Crystal; System; Theory; Remark; Log10 of the equilibrium fractional coverage by the intact molecule, ignoring reactions (250 °C)
clean Ru(0001); "triethylaluminium adsorbed on a full inhibitor layer of butanethiol (bound by BuSH → C4H9S* + ½ H2; 5.7 per nm²), surface cell area 1.57 nm², p = 10 Pa"; transition-state theory on rev-vdW-DF2//r²SCAN+rVV10; "not checked against measurements; with estimated vibrations"; -9.7
amorphous HfO2 surface bearing 6.7 OH groups per nm²; "HfCl4 adsorbed on a full inhibitor layer of HCOOH (bound by HCOOH + OH* → CHO2* + H2O; 6.7 per nm²), surface cell area 1.19 nm², p = 10 Pa"; transition-state theory on HSE06-D3(BJ)//r²SCAN+rVV10; "not checked against measurements; one patch of a glass that a learned potential made; with estimated vibrations"; -2.7
α-cristobalite SiO2(101) at a coverage of 4.9 Cl nm⁻²; bis(ethylbenzene)molybdenum adsorbed, surface cell area 1.63 nm², p = 10 Pa; transition-state theory on r²SCAN+rVV10; not checked against measurements; -8.8
bare W(110); "dimethylbis(methylcyclopentadienyl)hafnium adsorbed on a full inhibitor layer of butanethiol (bound by BuSH → C4H9S* + ½ H2; 6.1 per nm²), 1.48 nm² cell, gas at 10 Pa"; transition-state theory on optB88-vdW//r²SCAN+rVV10; "not checked against measurements; with estimated vibrations"; -8.8
pristine (100) surface of TiN; "bis(acetylacetonato)dicarbonylruthenium adsorbed on a full inhibitor layer of bis(dimethylamino)dimethylsilane (bound by SiMe2(NMe2)2 → SiC4H12N* + C2H6N*; 1.1 per nm²), surface cell area 1.78 nm², p = 10 Pa"; transition-state theory on rev-vdW-DF2//r²SCAN+rVV10; "not checked against measurements; with estimated vibrations"; -8.9
amorphous Si2N2O with 1.7 NH2, 3.4 OH and 3.4 NH per nm²; tricarbonyl(2,3-dimethylbutadiene)ruthenium adsorbed, 1.18 nm² cell, gas at 10 Pa; transition-state theory on HSE06-D3(BJ)//r²SCAN+rVV10; "not checked against measurements; one patch of a glass that a learned potential made; the slab has a lower form"; -7.1
bare Cu(111); "RuO4 adsorbed on a full inhibitor layer of butyl(dimethylamino)dimethylsilane (bound by SiMe2(nBu)(NMe2) → SiC8H20N* + ½ H2; 1.3 per nm²), less one molecule per cell,, 1.48 nm² cell, gas at 10 Pa"; transition-state theory on optB88-vdW//r²SCAN+rVV10; "not checked against measurements; a better pose may have been missed; with estimated vibrations"; 0.0
a-WO3 surface (4.1 OH nm⁻²) representing the native oxide of tungsten; (1-ethyl-1,4-cyclohexadiene)(ethylbenzene)ruthenium adsorbed, surface cell area 1.46 nm², p = 10 Pa; transition-state theory on r²SCAN+rVV10; "not checked against measurements; an electron probably moves on adsorption; crowded by its periodic images; one patch of a glass that a learned potential made; the adsorbed molecule is an ion"; -3.2
Si(100)-(2×1), with one H on each dimer atom, carrying the product of Ru(chd)(CO)3 → Ru(chd)(CO)2* + CO; H2 adsorbed, surface cell area 1.18 nm², p = 10 Pa; transition-state theory on rev-vdW-DF2//r²SCAN+rVV10; not checked against measurements; -7.4
native oxide of molybdenum, modeled as amorphous MoO3 with 4.1 OH per nm²; "bis(ethylcyclopentadienyl)ruthenium adsorbed on a full inhibitor layer of acetic acid (bound by AcOH + OH* → C2H3O2* + H2O; 4.1 per nm²), surface cell area 1.46 nm², p = 10 Pa"; transition-state theory on rev-vdW-DF2//r²SCAN+rVV10; "not checked against measurements; a structure isn't fully relaxed; its electronic state is in doubt; one patch of a glass that a learned potential made; the reference layer relaxed to a lower form; with estimated vibrations"; -9.2